Simulation summary

Formula; Symmetry; Case; Functional; Remark; Result
Al4Cu2NiPt; Pmmm; -; GGA-PBEsol; -; Debye temperature from elastic constants 402.3 K
GeSi5C5Sn; P3m1; -; optB88-vdW; doubtful: it includes the strain energy of another functional's geometry; ΔEf 0.26 eV atom⁻¹
Al2BP3; Imm2; +2.25% biaxial strain in the (001) plane; SOGGA11; -; "ΔE vs. the undeformed cell 8.544 meV per atom; mean biaxial stress (tension positive) 3.500 GPa"
NiLa2Si3; Pmm2; -; LDA; -; DOS within ~0.2 eV of EF 0.453 states/eV per atom
Al4GaAs2P3; I-4m2; -; PET-OMAD-S (machine-learned potential); -; cell volume per atom 21.4 A^3/atom
MnCo2Al4; R-3m; -; MACE-MPA-0 (machine-learned potential); not the ground state; "modulus of rigidity (Hill average) 77.92 GPa; aggregate Young's modulus Y (VRH) 195.2 GPa; C11 242.8 GPa; C12 87.60 GPa; C13 63.30 GPa; C33 269.6 GPa"
TaRb2SCl5; I4mm; -; GGA-PBEsol; without LO-TO splitting; top zone-centre optical mode 463 cm-1
CuGdO2; P63/mmc; -; MACE-MPA-0 (machine-learned potential); -; cell volume per atom 16.4 A^3/atom
GaLuAg2Se4; I-4; -; GGA-PBEsol; doubtful; hole effective mass (harmonic mean over directions) 1.909 mₑ
CdMgSe2; R3m; -; GGA-PBEsol; without LO-TO splitting; top zone-centre optical mode 279 cm-1
PtRuTiHfSb2; Cc; +1.6% uniaxial strain along [010]; r²SCAN+rVV10; -; "ΔE vs. the undeformed cell 2.848 meV per atom; σ_uniaxial (tensile > 0) 2.872 GPa"
In4NP2Bi; P3m1; -; SCAN; doubtful; DOS within ~0.2 eV of EF 0.160 states/eV per atom